First-principles data

DFT-r2SCAN gives Y6Cu5Au (space group Cmmm) an interband ε2 at 0.5 eV of 57, an interband ε2 at 0.75 eV of 50, an interband ε2 at 1 eV of 32, an interband ε2 at 1.25 eV of 14, an interband ε2 at 1.5 eV of 7.2 and an interband ε2 at 2 eV of 5.3.

DFT-r2SCAN gives MgZr2Pd3 (space group P4/mmm) a g(EF) of 0.69 per eV per atom.

DFT-r2SCAN predicts that AgZn3 (space group Cmcm) has a g(EF) of 0.21 per eV per atom.

DFT-r2SCAN gives TmWO4Br (space group P-1) an electron occupation of the 4p subshell per bromine atom of 5.5 and a centre of gravity of the occupied Br 4p states with respect to the top of the valence band of -1.31 eV.

r2SCAN+rVV10 gives AlSeCl (space group C2/m) an effective electron mass in the b direction of 0.16 m₀, an electron effective mass in a direction tilted 4 degrees from the c axis of 1.6 m₀ and an electron effective mass at 4° from the normal to the bc plane of 24 m₀.

DFT-r2SCAN gives Pd3AuSn2 (space group P-3m1) a mean atoms-in-molecules (AIM) charge on Pd of -0.38 e, a mean atoms-in-molecules (AIM) charge on Au of -0.37 e and a mean atoms-in-molecules (AIM) charge on Sn of 0.75 e.

r2SCAN+rVV10 gives Ag4MnTe4 (space group I-42m) (remark: metallic, and in good metals electrons carry most of the heat) a B/G of 5.94, a longitudinal speed of sound of 2.91 km/s, a shear sound velocity of 1.08 km/s, a mean sound velocity vm of 1.23 km/s, a Debye temperature θD of 120 K and a κph,min of 0.30 W/(m K).

r2SCAN+U predicts that CuZn(SO4)2 (space group P21/c) has a net magnetization of 0.00 μ_B/atom.

DFT-r2SCAN gives ordered CaPd2Sb1.5As0.5 (space group P-4m2) an average volume per atom of 21.8 Å³/atom.

DFT-r2SCAN gives Zr12AgIn3 (space group P4/mmm) a Zr-4d N(EF) per eV per Zr atom of 1.06, an Ag-4d N(EF) per eV per Ag atom of 0.10, an In-5s N(EF) per eV per In atom of 0.019 and an In-5p N(EF) per eV per In atom of 0.21.

DFT-r2SCAN gives Ta3Cr8Ga (space group P3m1) an electron occupation of the 5d subshell per tantalum atom of 3.9, a DOS-weighted average of E − EF over occupied Ta 5d states of -2.32 eV, an electron occupation of the 3d subshell per chromium atom of 5.2, a DOS-weighted average of E − EF over occupied Cr 3d states of -1.98 eV, an electron occupation of the 4s subshell per gallium atom of 1.1 and a DOS-weighted average of E − EF over occupied Ga 4s states of -7.45 eV.

r2SCAN+rVV10 gives KIrP (space group P4/nmm) an electron occupation of the 3p subshell per potassium atom of 6.0, a DOS-weighted average of E − EF over occupied K 3p states of -15.59 eV, an electron occupation of the 5d subshell per iridium atom of 7.8, a DOS-weighted average of E − EF over occupied Ir 5d states of -4.21 eV, an electron occupation of the 3p subshell per phosphorus atom of 3.7 and a DOS-weighted average of E − EF over occupied P 3p states of -5.09 eV.